First-principles data

compound & symmetry & system & theory & remark & result \\
\hline
Ta & P42/mnm, no. 136 & He interstitial, most stable position, He coordination: 4 Ta & r2SCAN & - & lowest of the three local vibrational mode energies of He (host atoms fixed) 41 meV; intermediate ħω of the three localized He modes in a rigid host lattice 55 meV; highest vibrational mode energy ħω of He (host atoms fixed) 79 meV \\
the gas-phase ligand exchange TiBr4 + In(CH3)3 → Ti(CH3)Br3 + In(CH3)2Br & - & - & ωB97X-D3(BJ) & - & TS entropy at 298 K and 1 bar relative to the separated reactants, singlet path -187.4 J/(mol K); ZPE(TS) − ZPE(reactants), singlet path, reactants at infinite separation 5.3 kJ mol⁻¹ \\
fluorinated m-HfO2(001) with 7.6 bridging F/nm² & - & C atom (bonded to H and 3 F) of intact adsorbed CHF3, coverage 0.95 × 10¹⁴ cm⁻² & r2SCAN ΔSCF on r2SCAN+rVV10 geometries & not checked against measurements; one of several forms of this termination; the surface is metastable, as it has a lower form; less sure, as electrons probably drifted into a level that the hole pulls down & C 1s core-level shift relative to C bonded to H and 3 F in gas-phase CHF3 -0.85 eV; final-state (screening) contribution to the C 1s binding-energy shift relative to C bonded to H and 3 F in gaseous CHF3 -1.44 eV \\
amorphous oxide of In and Zn in the atomic ratio 1:5 & - & In atom (with a share of the trapped electrons; neighbours O at 2.14, 2.17, 2.22 and 2.37 Å; nearest metal Zn at 2.55 Å; 3.0 Å from the defect) at an O vacancy holding one H (charge -1; as H on metal; the missing O was bonded to 4 Zn; nearest metals Zn at 1.9 Å, Zn at 1.9 Å, Zn at 2.0 Å, Zn at 2.5 Å and In at 3.0 Å) & r2SCAN & such values missed their lab check, which had only other elements; a learned potential made the glass; it may ionize in a larger cell; metals trap two of the electrons, and in HSE06 such forms are almost never as stable as charge +1 & ¹¹⁵In NQCC (C_Q) -302 MHz; quadrupolar asymmetry 0.31 \\